At the DFT (PBEsol) level, Al3Sc9O2 (#164) ([11-20] axis strained uniaxially by -2.4%) (remark: doubtful: the average over energy may be far from the value at the Fermi level itself, and can even change the other way) shows a N(E) within ~0.4 eV of E_F of 0.834 states/eV per atom. At the DFT (PBEsol) level, LaAuO2 (Pnnm) shows an average electron effective mass of 0.39 m_0. At the DFT-LDA level, PdZrSi (#62) shows a formation enthalpy of -1.10 eV/atom. Measurements on Fe3O4 (Fd-3m) find a saturation moment per atom of 0.586 μB (approximate). According to MS-PBEl, magnetite (Fe3O4) (Fd-3m) has a net magnetization of 0.57 μ_B/atom. According to LAK, AlGa4As3Sb2 (#44) (under 0.5 GPa pressure) has a hole effective mass (harmonic mean over directions) of 0.152 m_0. At the r2SCAN meta-GGA level, Hg4Au3AgS4 (#2) (+1.5% equibiaxial strain in (100)) shows an E_strain of 1.620 meV atom⁻¹ and an average in-plane normal stress (+ tensile, − compressive) of 0.690 GPa. At the RPA@r²SCAN level, Ni4CoAl5 (P4/mmm) shows a formation enthalpy of -0.58 eV/atom. At the DFT (PBEsol) level, ZnY2Pd3 (P4/mmm) shows a formation enthalpy of -0.73 eV/atom.